Calculated properties

Task: estimate the HSE06 result for H in an interstitial position next to Nb incorporated on the Hf sublattice in monoclinic hafnium oxide [No. 14] (net spin 0 μB at charge +2 and 1 μB at charge +1, in a metastable form at charge +1) (remark: the pair isn't bound at some charges; such energies were too low in their lab check).
Answer: vertical emission energy if radiative (electron capture at charge +2) 1.22 eV and vertical photoionization energy (electron release from charge +1) 3.06 eV

Task: estimate the HISS result for the O–vacancy pair in cubic diamond (carbon) (net spin 1 μB at charge +1 and 2 μB at charge 0) (remark: may be a broken-symmetry spin state; such values missed their lab check).
Answer: vertical emission energy if radiative (electron capture at charge +1) 3.74 eV, vertical photoionization energy (electron release from charge 0) 3.98 eV, vertical emission energy if radiative (hole capture at charge 0) 2.04 eV and vertical photoionization energy (hole release from charge +1) 2.28 eV

Q: What does DD-r2SCAN give for Bi on Si's site next to S on Si's site in diamond cubic Si [Fd-3m] (net spin 0 μB at charge +1 and 1 μB at charge 0) (remark: it has rearranged away from the named sites; such values missed their lab check)?
A: The vertical emission energy if radiative (electron capture at charge +1) is 0.14 eV, the vertical photoionization energy (electron release from charge 0) is 0.22 eV, the vertical emission energy if radiative (hole capture at charge 0) is 0.93 eV and the vertical photoionization energy (hole release from charge +1) is 1.01 eV.

Task: estimate the DD-r2SCAN result for H in an interstitial position next to Mg incorporated on the Hf sublattice in HfZrO4 (HZO) [No. 7] (net spin 1 μB at charge +2 and 0 μB at charge +1, in a metastable form at charge +1) (remark: such values missed their lab check).
Answer: vertical emission energy if radiative (electron capture at charge +2) 3.93 eV